DFT-r2SCAN predicts that a (101) slab of InO in I4/mmm has an E_vac − E_VBM of 5.29 eV.

r2SCAN+rVV10 gives a (001) slab of KMgAs in P4/nmm an E_vac − E_VBM of 2.14 eV.

r2SCAN+rVV10 gives a (010) slab of CsZnI3 in Cmc2_1 an E_vac − E_VBM of 6.13 eV.

DFT-r2SCAN gives the (131) surface of K3Sr2SbO6 in C2/m an E_vac − E_VBM of 3.45 eV.

DFT-r2SCAN predicts that the (010) surface of YAl3N4 in Cm has an E_vac − E_VBM of 4.21 eV.

DFT-r2SCAN predicts that a (011) slab of Y3WO7 in C222_1 has an E_vac − E_VBM of 3.08 eV.

DFT-r2SCAN gives a (10-1) slab of m-Li2ZrO3 an E_vac − E_VBM of 5.35 eV.

r2SCAN+rVV10 gives a (10-10) slab of wurtzite GaP an E_vac − E_VBM of 5.42 eV. In the lab, GaP (F-43m) shows an ionisation energy of 6.01 eV.

DFT-r2SCAN gives a (010) slab of Ag2ZnGeSe2S2 in Pmn2_1 an E_vac − E_VBM of 5.41 eV.

DFT-r2SCAN gives a (121) slab of Lu2MgS4 in Pnma an E_vac − E_VBM of 6.24 eV.

DFT-r2SCAN predicts that a (11-20) slab of CdGaAsS in R3m has an E_vac − E_VBM of 5.59 eV.

DFT-r2SCAN gives a (01-12) slab of NaAgGa2O4 in P-3m1 an E_vac − E_VBM of 5.00 eV.